Relaxed structures from a DFT study of Ti on Ga's site near the interface of amorphous Al2O3 on amorphous InGa3Zn2O8

They can include metastable forms and reference structures, such as a clean host or a free molecule. Learned potentials proposed many of the starting structures, and made any amorphous part.

A periodic cell (Al52Ga29In10O158TiZn20, charge -1), relaxed in HSE06:
270
Lattice="11 0 0 0 11 0 0 0 25.3497" pbc="T T T"
Ga 8.359 3.961 0.204
O 7.861 9.373 0.178
O 0.27 9.902 0.242
In 2.505 3.904 0.411
O 5.568 7.19 0.608
Zn 7.556 0.326 0.699
Zn 3.573 0.683 0.671
Ga 5.521 5.242 0.937
Ga 9.572 9.09 0.902
Ga 3.44 7.349 0.963
O 3.668 5.476 1.09
O 8.944 5.519 1.088
O 1.511 7.726 1.147
O 5.766 3.197 1.175
In 10.982 6.197 1.236
O 8.976 2.876 1.558
O 0.324 0.977 1.723
O 2.958 2.301 1.656
Zn 10.921 2.865 1.658
O 3.275 10.099 1.707
Zn 1.419 9.717 1.873
O 8.972 10.556 2.091
O 6.267 0.366 2.163
O 0.765 4.471 2.295
O 9.866 7.812 2.298
Ga 6.033 2.111 2.6
Zn 8.289 6.42 2.727
O 3.94 7.815 2.732
O 5.978 5.539 2.754
O 7.23 8.024 3.011
Ga 10.258 0.384 3.143
Zn 8.723 3.654 3.278
Ga 5.616 7.307 3.34
Ga 2.822 2.027 3.448
Ga 3.845 9.87 3.425
In 7.28 10.024 3.448
O 0.367 9.847 3.576
O 4.643 2.553 3.84
O 0.935 6.734 3.814
O 7.28 2.468 3.9
Zn 4.778 4.595 3.903
Ga 10.699 8.086 3.94
Ga 1.259 4.822 4.046
O 2.867 0.351 4.099
O 9.986 1.898 4.226
O 8.697 5.263 4.254
Zn 2.783 7.14 4.259
O 5.417 9.729 4.352
O 1.75 2.969 4.553
O 3.091 5.231 4.632
O 8.669 10.703 4.874
O 2.964 8.906 4.993
Zn 1.607 10.328 5.102
Ga 8.293 1.541 5.185
O 5.171 7.206 5.154
Ga 5.453 2.461 5.56
O 5.893 4.265 5.6
O 10.046 8.042 5.625
O 0.512 4.734 5.782
Zn 10.691 2.935 5.85
Ga 4.623 8.84 5.948
O 6.623 1.137 6.048
In 7.822 4.995 6.16
Zn 4.833 5.85 6.436
O 8.728 2.894 6.464
In 2.43 3.904 6.512
Zn 10.75 6.36 6.574
O 4.016 2.442 6.729
In 9.117 9.6 6.673
O 0.643 10.318 6.724
O 4.546 10.428 6.972
O 7.096 9.17 7.194
O 0.95 2.522 7.428
O 9.178 5.767 7.449
Ga 6.324 10.826 7.352
O 1.276 7.093 7.543
Zn 1.56 0.687 7.693
O 3.625 5.108 7.748
O 6.345 5.981 7.669
O 4.248 8.027 7.756
Ga 0.858 8.806 7.836
O 8.837 0.292 8.028
Ga 4.434 1.92 8.438
In 8.04 2.242 8.463
O 10.107 8.972 8.546
Zn 2.884 6.738 8.631
Ga 3.888 9.766 8.649
O 6.121 1.171 8.672
In 6.221 7.824 8.752
O 3.147 0.712 8.879
Ga 5.51 4.82 8.987
O 2.099 9.412 9.006
Ga 0.386 2.736 9.214
O 7.175 4.002 9.197
Zn 8.874 5.107 9.2
O 9.668 3.221 9.527
O 5.489 9.681 9.628
O 0.27 0.871 9.697
O 4.507 3.289 9.662
Ga 9.615 10.906 9.72
O 1.623 3.956 9.862
O 4.993 6.292 10.014
O 7.803 7.369 10.033
Ga 9.538 7.933 9.966
Zn 1.908 -0.001 10.334
O 10.158 6.26 10.322
Zn 6.321 0.229 10.537
O 8.233 0.973 10.555
Ga 3.097 3.338 10.828
O 2.34 6.891 10.778
O 9.839 9.484 11.051
In 0.795 5.423 11.181
O 2.983 9.845 11.414
O 2.462 1.766 11.575
In 9.115 2.586 11.628
Zn 7.692 6.244 11.618
Ga 4.236 6.416 11.686
O 10.947 3.544 12.007
Ga 2.225 8.343 12.006
O 5.385 0.98 12.114
O 3.541 4.66 12.062
O 8.19 4.487 12.179
O 6.009 7.044 12.443
Zn 3.662 0.246 12.531
Ga 1.069 1.572 12.831
O 10.287 1.1 12.874
Ga 9.921 9.154 12.875
O 8.562 7.846 13.031
O 3.492 7.477 13.082
O 0.658 8.338 13.082
O 0.616 5.652 13.315
Ga 6.198 1.905 13.423
O 1.964 0.105 13.565
Ti 6.852 8.104 13.643
O 8.035 2.145 13.655
O 5.995 3.701 13.743
Al 0.035 4.061 13.703
Zn 4.113 4.172 13.787
Al 7.829 4.11 13.856
O 6.588 9.868 13.865
O 1.266 2.871 14.102
Al 0.704 7.045 14.33
O 9.706 10.03 14.479
Ga 9.453 0.96 14.604
O 9.537 4.076 14.643
O 7.485 5.675 14.78
Al 3.726 7.495 14.9
O 5.522 1.34 15.119
O 4.209 5.701 15.083
O 3.385 9.304 15.147
O 5.767 7.583 15.163
Al 2.032 10.486 15.178
O 2.085 6.771 15.331
Al 6.477 10.831 15.348
O 10.34 7.28 15.395
O 3.313 3.424 15.519
Al 5.875 5.764 15.689
Al 8.786 6.478 15.767
O 8.062 0.372 15.92
O 10.547 1.916 15.917
Al 1.457 2.516 15.864
Al 2.567 5.11 15.92
O 8.239 8.209 16.038
Al 9.97 9.002 15.98
O 2.31 0.974 16.072
O 0.702 9.66 16.054
Al 4.811 2.681 16.174
O 0.878 4.278 16.163
Al 9.86 3.567 16.423
O 5.86 4.105 16.511
O 5.761 9.786 16.54
Al 6.604 8.2 16.793
Al 4.095 9.367 16.79
O 8.147 2.856 16.982
O 9.01 5.168 16.955
O 4.084 7.652 17.037
O 6.729 6.359 17.215
Al 7.368 4.388 17.412
Al 8.025 1.194 17.499
O 4.388 1.932 17.67
O 2.707 5.304 17.657
O 2.924 10.214 17.658
O 1.614 2.53 17.831
Al 1.19 9.628 17.781
Al 2.753 1.036 17.936
O 10.233 9.11 18.076
O 10.373 3.465 18.237
Al 1.238 4.346 18.239
Al 2.919 6.98 18.171
O 1.462 7.965 18.244
O 6.609 0.587 18.35
O 9.445 0.823 18.476
O 6.93 8.517 18.503
O 0.941 0.196 18.605
Al 0.001 1.81 18.564
O 0.183 5.743 18.556
Al 9.551 5.058 18.974
Al 7.325 6.813 18.973
Al 10.823 7.43 18.959
O 7.587 4.776 19.117
O 9.069 6.861 19.097
Al 5.219 1.522 19.218
Al 9.56 10.265 19.333
Al 6.452 10.016 19.475
O 4.756 9.35 19.589
O 3.473 0.925 19.675
O 3.53 6.812 19.792
O 1.921 4.27 20.043
O 6.047 2.885 20.126
O 6.021 6.423 20.107
O 8.078 10.134 20.218
O 0.538 1.889 20.275
Al 1.062 0.147 20.485
Al 6.2 4.676 20.539
O 5.782 0.44 20.632
Al 4.966 7.834 20.606
O 2.164 9.733 20.575
O 9.87 4.702 20.686
O 0.27 7.476 20.671
Al 3.84 10.444 20.673
Al 3.005 5.482 20.802
O 10.528 10.305 20.771
Al 1.38 3.052 21.222
O 4.426 4.565 21.355
O 6.352 8.683 21.436
Al 6.656 1.792 21.483
Al 0.139 5.814 21.549
Al 1.805 8.149 21.525
O 1.899 6.263 21.927
O 3.68 8.259 21.86
Al 7.713 9.611 21.874
O 8.327 2.355 21.953
O 7.254 4.873 22.025
Al 8.936 4.215 22.136
O 2.746 2.446 22.233
O 1.087 0.386 22.274
O 0.515 4.008 22.39
O 3.981 10.943 22.467
Al 4.196 3.372 22.645
Al 10.705 10.176 22.592
O 9.175 9.061 22.706
O 7.186 0.131 22.817
O 5.688 2.443 22.827
O 9.857 6.033 22.765
Al 2.551 0.829 23.036
O 0.89 8.82 23.019
O 5.078 6.422 23.292
Al 6.633 5.779 23.422
Al 8.53 1.401 23.458
Al 9.321 7.478 23.537
Al 4.281 7.929 23.458
Al 5.45 10.838 23.493
O 10.013 0.487 23.853
O 9.312 3.748 23.913
O 7.637 7.131 23.985
Al 0.078 3.972 24.059
O 5.482 9.158 24.058
O 4.089 3.49 24.397
O 2.959 8.039 24.606
O 2.14 0.563 24.685
O 7.557 1.916 24.846
Al 5.744 2.594 24.758
O 6.68 4.607 24.806
Al 1.122 8.396 24.766
O 5.145 0.869 24.879
O 0.955 5.16 24.99
O 10.335 7.714 24.967
Al 6.648 8.214 25.023
O 0.548 2.595 25.05
Al 0.431 0.757 25.215

A periodic cell (Al104Ga59In20O316TiZn40, charge +1), relaxed in HSE06:
540
Lattice="11 11 0 -11 11 0 0 0 25.3497" pbc="T T T"
Ga -2.634 3.939 0.22
O -3.14 9.365 0.219
O 7.859 9.365 0.217
Ga -2.638 14.941 0.221
O 0.271 9.9 0.275
O 0.266 20.898 0.27
In 2.525 3.901 0.406
In 2.529 14.897 0.401
O -5.395 7.194 0.701
O 5.596 7.196 0.685
Zn -3.474 11.307 0.702
Zn 7.523 11.305 0.699
Zn -7.426 11.685 0.668
Zn 3.582 11.682 0.672
Ga -1.424 9.085 0.92
Ga 5.536 16.242 0.944
Ga -1.425 20.084 0.921
Ga 3.444 7.338 0.98
Ga -5.464 16.244 0.952
Ga 3.433 18.335 0.978
O -2.057 5.492 1.142
O 3.681 5.468 1.119
O -2.062 16.495 1.144
O 3.68 16.467 1.116
In -0.026 6.191 1.231
O 1.512 7.716 1.171
O -5.213 14.191 1.198
O 5.782 14.186 1.196
In -0.03 17.192 1.231
O 1.505 18.716 1.169
O -2.024 2.86 1.596
O -2.024 13.862 1.597
O 0.331 0.991 1.726
Zn -0.074 2.88 1.65
O -7.728 10.125 1.743
O 3.277 10.12 1.744
O 0.335 11.995 1.733
O -8.037 13.307 1.672
O 2.963 13.306 1.672
Zn -0.073 13.883 1.655
Zn -9.57 9.693 1.88
Zn 1.433 9.688 1.883
O -2.028 10.54 2.141
O 8.969 10.54 2.142
O -4.72 11.365 2.201
O 6.273 11.357 2.199
O 0.737 4.483 2.336
O -1.132 7.8 2.318
O 0.728 15.488 2.345
O -1.129 18.801 2.323
Ga -4.957 13.109 2.619
Ga 6.039 13.104 2.616
O -7.077 7.82 2.747
O -5.018 5.52 2.78
Zn -2.704 6.416 2.764
O 3.928 7.816 2.757
O -5.019 16.528 2.787
Zn -2.704 17.421 2.765
O -3.759 8.005 3.1
O 7.24 8.006 3.101
Ga -0.719 11.388 3.127
Ga 10.281 11.39 3.125
Zn -2.321 3.675 3.275
Ga -5.395 7.297 3.315
Ga 5.607 7.301 3.342
Zn -2.317 14.681 3.273
Ga -7.157 9.889 3.453
Ga 3.846 9.883 3.454
In -3.719 10.011 3.473
In 7.281 10.012 3.474
Ga -8.175 13.032 3.458
Ga 2.821 13.025 3.456
O 0.367 9.844 3.585
O 0.368 20.848 3.586
O 0.934 6.735 3.884
O -3.725 13.464 3.948
O 7.273 13.453 3.942
O -6.349 13.563 3.86
O 4.646 13.553 3.858
Zn -6.231 15.599 3.918
Zn 4.769 15.589 3.906
O 0.942 17.741 3.899
Ga -0.302 8.088 3.953
Ga -0.296 19.092 3.958
Ga 1.25 4.825 4.073
O -8.13 11.37 4.139
O 2.869 11.364 4.139
Ga 1.252 15.831 4.077
O -1.002 1.835 4.282
O -2.315 5.242 4.303
Zn 2.786 7.141 4.289
O -1 12.835 4.282
O -2.306 16.247 4.303
Zn 2.799 18.144 4.29
O 5.412 9.741 4.388
O -5.588 9.755 4.384
O 1.754 2.965 4.576
O 1.751 13.961 4.577
O 3.09 5.22 4.669
O 3.094 16.215 4.666
O -8.052 8.926 5.011
O 2.946 8.918 5.015
O -2.391 10.68 4.956
O 8.608 10.677 4.959
O -5.877 7.218 5.143
Zn -9.407 10.349 5.108
Zn 1.591 10.342 5.105
O 5.137 7.21 5.168
Ga -2.698 12.526 5.211
Ga 8.298 12.521 5.211
O -0.983 8.034 5.626
Ga -5.52 13.474 5.562
Ga 5.472 13.464 5.562
O -5.095 15.28 5.635
O 5.894 15.269 5.624
O -0.965 19.041 5.638
O 0.511 4.705 5.815
O 0.519 15.705 5.823
Zn -0.299 2.911 5.86
Zn -0.288 13.907 5.855
Ga 4.595 8.838 5.965
Ga -6.398 8.851 5.958
O -4.361 12.173 6.122
O 6.631 12.163 6.116
In -3.2 4.976 6.202
In -3.184 15.981 6.201
Zn 4.799 16.873 6.425
O -2.252 2.857 6.5
In 2.434 3.889 6.515
Zn 4.809 5.867 6.457
O -2.24 13.861 6.504
In 2.442 14.875 6.51
Zn -0.275 6.345 6.569
Zn -0.246 17.354 6.575
In -1.899 9.578 6.705
In 9.117 9.589 6.711
O 0.584 10.315 6.698
O 4.043 13.447 6.744
O -6.955 13.469 6.737
O 0.594 21.313 6.706
O -6.469 10.442 6.981
O 4.528 10.423 6.986
O -3.914 9.184 7.232
O 7.101 9.189 7.25
Ga -4.704 10.825 7.374
Ga 6.293 10.821 7.369
O 0.962 2.491 7.452
O -1.825 5.725 7.467
O 1.302 7.082 7.455
O 0.971 13.485 7.453
O -1.818 16.755 7.463
O 1.32 18.075 7.497
O -4.698 6.011 7.664
O 3.619 16.092 7.744
O -4.682 17.013 7.694
O 3.601 5.112 7.758
O -6.778 8.045 7.777
O 4.216 8.029 7.797
Ga 0.844 8.772 7.773
Zn -9.479 11.623 7.759
Zn 1.517 11.614 7.753
Ga 0.868 19.773 7.787
O -2.129 11.26 8.101
O 8.886 11.277 8.095
Ga -6.554 12.94 8.442
O -0.895 8.844 8.466
Ga 4.439 12.922 8.453
In -2.95 13.206 8.486
In 8.045 13.219 8.487
O -0.876 19.873 8.486
Zn 2.82 6.708 8.678
Ga -7.128 9.783 8.658
Ga 3.856 9.77 8.664
O -4.876 12.175 8.696
O 6.123 12.163 8.7
Zn 2.866 17.702 8.718
In -4.823 7.828 8.774
In 6.184 7.842 8.787
O -8.946 9.527 8.921
O 2.036 9.505 8.919
O -7.84 11.748 8.879
O 3.149 11.728 8.882
Ga 5.44 15.834 8.949
Ga -5.5 15.838 8.993
O -3.884 3.986 9.071
O -3.835 14.987 9.088
Ga 0.378 2.748 9.22
Zn -2.228 5.127 9.234
Ga 0.392 13.736 9.222
Zn -2.148 16.078 9.206
O -1.343 3.222 9.546
O -1.326 14.212 9.54
O -5.513 9.709 9.623
O 5.463 9.703 9.632
O 0.279 0.89 9.718
O 0.267 11.879 9.715
O -6.493 14.317 9.651
O 4.482 14.296 9.663
Ga -1.4 10.957 9.808
Ga 9.622 10.959 9.795
O 1.609 3.958 9.869
Ga -1.506 7.912 9.914
O 1.591 14.962 9.889
Ga -1.481 18.941 9.932
O -6.155 6.298 9.973
O -3.223 7.311 9.971
O 4.991 6.296 10.052
O -3.23 18.469 10.055
O -0.946 6.237 10.386
Zn -9.048 11.047 10.361
Zn 1.928 11.034 10.359
O -0.983 17.242 10.389
O 2.123 6.886 10.631
Zn 6.309 11.228 10.554
Zn -4.7 11.255 10.563
O -2.775 12.033 10.574
O 8.23 12.006 10.579
O 2.061 17.923 10.651
Ga 3.101 3.361 10.831
Ga 3.077 14.355 10.844
O -1.206 9.477 10.985
O -1.139 20.501 11.006
In 0.717 5.39 11.202
In 0.7 16.416 11.23
O -7.993 9.8 11.346
O 2.976 9.789 11.347
O 2.464 12.743 11.532
O -8.526 12.76 11.516
In -1.831 2.589 11.686
Zn -3.128 6.301 11.742
In -1.841 13.621 11.685
Zn -3.12 17.327 11.665
Ga 4.476 6.366 11.804
Ga 4.472 17.346 11.781
Ga 2.206 8.259 11.889
Ga 2.236 19.278 11.916
O -0.006 3.524 12.083
O 3.615 4.661 12.056
O 5.385 11.911 12.139
O -5.653 12.041 12.075
O -0.053 14.595 12.103
O -2.838 15.49 12.135
O 3.582 15.658 12.059
O -2.797 4.434 12.151
O -4.892 6.879 12.427
O 6.128 7.024 12.514
Zn 3.674 11.142 12.534
Zn -7.296 11.163 12.528
O -0.681 1.034 12.824
Ga 1.091 1.549 12.785
Ga -1.133 9.094 12.835
O -0.693 12.076 12.81
Ga 1.088 12.528 12.814
Ga -1.016 20.187 12.851
O 3.513 7.453 12.985
O -2.481 7.834 12.965
O 0.641 8.31 12.985
O 3.533 18.456 12.986
O -2.345 18.85 12.992
O 0.694 19.364 13.053
O 0.677 5.635 13.299
O 0.63 16.688 13.332
Ga -4.787 12.879 13.42
Ga 6.213 12.859 13.433
Ga -4.24 8.225 13.545
O -9.002 11.072 13.508
O 1.982 11.051 13.534
O -2.947 13.138 13.609
O 8.056 13.081 13.634
O -4.994 14.687 13.724
O 6.013 14.653 13.704
Al -3.15 4.085 13.842
Al 0.163 4.054 13.85
Zn 4.106 4.109 13.797
Ti 6.972 8.089 13.752
O -4.417 10.017 13.78
Al -3.176 15.129 13.825
Zn 4.132 15.128 13.79
O 6.654 9.837 13.903
Al 0.146 15.091 13.874
O 1.391 2.791 14.048
O 1.372 13.811 14.036
Al 0.72 7.056 14.275
Al 0.722 18.091 14.331
O -1.271 10.023 14.417
O 9.722 10.033 14.463
O -1.45 4.012 14.602
Ga -1.542 11.943 14.562
Ga 9.477 11.955 14.592
O -1.49 15.092 14.621
O -3.519 16.711 14.744
O -3.478 5.597 14.805
Al -7.221 7.501 14.829
Al 3.743 7.494 14.827
O 4.205 5.695 15.033
O 4.229 16.701 15.03
O -5.199 7.604 15.103
O -7.574 9.305 15.092
O 3.397 9.288 15.116
Al -8.936 10.478 15.134
O 5.547 12.325 15.132
O -5.454 12.355 15.118
O 5.73 7.582 15.158
Al 2.038 10.472 15.171
O 2.105 6.81 15.281
O -0.65 7.281 15.321
Al -4.497 10.829 15.309
O 2.129 17.819 15.29
Al 6.506 10.824 15.383
O -0.647 18.301 15.409
O 3.331 3.426 15.533
O 3.333 14.428 15.521
Al -5.096 5.785 15.635
Al -2.206 6.492 15.745
Al -5.134 16.766 15.675
Al -2.195 17.466 15.742
Al 1.52 2.509 15.823
O -0.444 12.931 15.846
Al 1.509 13.526 15.813
O -0.417 1.908 15.883
O 0.854 4.293 15.875
Al 2.545 5.131 15.873
O 8.183 8.198 15.92
Al -1.018 8.996 15.913
O -2.908 11.377 15.897
O 8.097 11.36 15.934
O 0.858 15.31 15.86
Al 2.567 16.137 15.864
O 0.696 9.66 16.047
O -8.652 11.955 16.049
Al -1.018 20.02 15.979
O 0.734 20.657 16.015
O -2.69 8.22 16.097
O 2.32 11.966 16.052
Al -6.164 13.683 16.173
Al 4.835 13.691 16.179
Al -1.123 3.571 16.387
Al -1.165 14.556 16.389
O -5.208 9.797 16.52
O 5.755 9.781 16.549
O -5.126 15.116 16.492
O 5.87 15.118 16.49
Al -4.358 8.211 16.747
Al -6.873 9.355 16.738
Al 6.575 8.181 16.788
Al 4.087 9.341 16.77
O -1.938 5.183 16.939
O -1.983 16.172 16.94
O -2.824 2.873 16.96
O -6.893 7.644 17.015
O -2.847 13.861 16.978
O 4.111 7.635 17.061
O -4.239 6.369 17.177
O -4.263 17.357 17.204
Al -3.607 4.421 17.366
Al -3.626 15.399 17.408
Al -2.95 12.193 17.476
Al 8.054 12.219 17.493
O 2.648 5.298 17.616
O -8.029 10.199 17.638
O 2.927 10.204 17.636
O 2.654 16.307 17.608
O -6.589 12.942 17.669
O 4.394 12.937 17.666
Al 1.23 20.634 17.739
O 1.644 2.57 17.769
Al 1.181 9.627 17.786
O 1.626 13.584 17.766
Al -8.216 12.029 17.912
Al 2.759 12.032 17.917
O -0.776 20.126 18.019
O -0.713 9.126 18.137
Al 2.933 17.982 18.144
O -0.569 3.481 18.197
Al 2.925 6.966 18.171
O 1.481 7.961 18.24
O -0.596 14.478 18.191
O 1.468 18.972 18.223
O -4.369 11.604 18.338
O 6.628 11.611 18.332
Al 1.285 15.343 18.344
Al 1.277 4.337 18.357
Al 0.031 1.81 18.523
O -4.067 8.528 18.474
O 6.956 8.525 18.48
O -1.539 11.823 18.473
O 9.468 11.835 18.474
Al 0.016 12.818 18.542
O 0.217 5.739 18.606
O -10.014 11.206 18.565
O 0.985 11.233 18.584
O 0.209 16.732 18.571
Al -3.659 6.828 18.941
Al -0.156 18.433 18.942
Al -1.44 5.069 18.96
Al -0.162 7.446 18.969
Al -1.438 16.06 18.962
Al -3.656 17.819 18.963
O -3.396 4.781 19.086
O -1.914 6.868 19.085
O -3.394 15.785 19.112
O -1.908 17.869 19.067
Al -5.764 12.545 19.219
Al 5.227 12.545 19.215
Al 9.56 10.262 19.314
Al -4.529 10.049 19.403
Al 6.468 10.05 19.419
Al -1.443 10.265 19.351
O -6.193 9.356 19.633
O 4.793 9.355 19.613
O -7.509 11.933 19.663
O 3.485 11.934 19.666
O 3.548 6.788 19.789
O 3.54 17.804 19.77
O 1.975 4.247 20.078
O -4.957 6.432 20.087
O 6.045 6.434 20.106
O -4.942 13.905 20.137
O 6.053 13.904 20.133
O 1.969 15.26 20.07
O 0.581 1.895 20.234
O -2.936 10.096 20.223
O 8.077 10.111 20.209
O 0.568 12.917 20.249
Al -9.91 11.147 20.458
Al 1.079 11.167 20.479
Al 6.23 15.694 20.527
Al -6.003 7.835 20.622
Al 4.987 7.837 20.619
O -8.798 9.741 20.584
O 2.18 9.747 20.585
O -5.197 11.458 20.627
O 5.805 11.455 20.62
Al -4.779 15.692 20.551
O -1.126 4.704 20.681
O 0.273 7.501 20.687
Al -7.124 10.469 20.672
Al 3.86 10.462 20.668
O -1.121 15.707 20.68
O 0.283 18.493 20.658
O -0.449 21.304 20.738
Al 3.029 5.491 20.838
O -0.468 10.348 20.779
Al 3.032 16.503 20.822
Al 1.394 3.028 21.246
Al 1.397 14.046 21.25
O 4.452 4.585 21.397
O 4.454 15.597 21.386
Al 0.133 5.829 21.539
Al 1.81 8.158 21.534
O 6.351 8.64 21.52
Al -4.334 12.807 21.489
Al 6.665 12.809 21.483
Al 0.137 16.833 21.538
Al 1.821 19.153 21.523
O -4.65 8.607 21.563
O 1.889 6.259 21.933
O -7.314 8.204 21.873
O 3.681 8.226 21.87
Al -3.295 9.582 21.884
Al 7.711 9.598 21.87
O 1.891 17.26 21.926
O -3.732 4.881 22.031
O -2.661 13.353 21.977
O 8.338 13.354 21.969
O -3.729 15.879 22.04
Al -2.047 4.218 22.144
Al -2.042 15.222 22.148
O -9.908 11.401 22.253
O 1.098 11.416 22.271
O -8.233 13.439 22.254
O 2.77 13.456 22.254
O 0.506 3.985 22.392
O 0.503 14.997 22.397
O -7 10.932 22.477
O 3.999 10.941 22.471
Al -0.284 10.189 22.591
Al -0.283 21.178 22.569
O -1.812 9.063 22.713
Al -6.785 14.37 22.663
Al 4.222 14.385 22.656
O -1.813 20.066 22.699
O -1.132 6.034 22.771
O -3.806 11.11 22.838
O 7.196 11.117 22.83
O -5.294 13.44 22.847
O 5.706 13.444 22.841
O -1.135 17.045 22.759
O 0.904 8.84 23.035
Al -8.44 11.812 23.033
Al 2.569 11.829 23.04
O 0.901 19.829 23.024
Al -4.349 5.775 23.439
O -5.917 6.404 23.416
O 5.087 6.418 23.385
Al -4.352 16.777 23.442
Al -1.672 7.48 23.541
Al -6.71 7.921 23.475
Al 4.286 7.93 23.472
Al -5.538 10.819 23.515
Al 5.463 10.826 23.503
Al -2.473 12.368 23.465
Al 8.531 12.377 23.461
Al -1.674 18.486 23.537
O -1.681 3.766 23.937
O -0.972 11.483 23.87
O 10.029 11.48 23.854
O -1.679 14.781 23.942
O -3.344 7.12 24.023
O -3.347 18.127 24.016
Al 0.085 3.969 24.064
O -5.532 9.152 24.12
O 5.473 9.157 24.103
Al 0.087 14.972 24.069
O -6.893 14.479 24.418
O 4.111 14.483 24.414
O 2.964 8.036 24.631
O 2.96 19.034 24.629
O -8.858 11.547 24.684
O 2.149 11.556 24.691
O -4.305 4.594 24.827
Al 1.128 8.399 24.776
Al -5.238 13.588 24.772
Al 5.764 13.589 24.767
O -4.31 15.602 24.831
Al 1.124 19.397 24.771
O -5.831 11.859 24.906
O 5.17 11.86 24.9
O -3.422 12.91 24.866
O 7.579 12.906 24.863
O 0.965 5.15 25.009
O -0.658 7.71 24.981
Al -4.351 8.197 25.048
Al 6.647 8.202 25.042
O 0.968 16.152 25.013
O -0.664 18.71 24.979
O 0.559 2.594 25.062
O 0.562 13.598 25.066
Al 0.433 0.752 25.211
Al 0.44 11.756 25.219
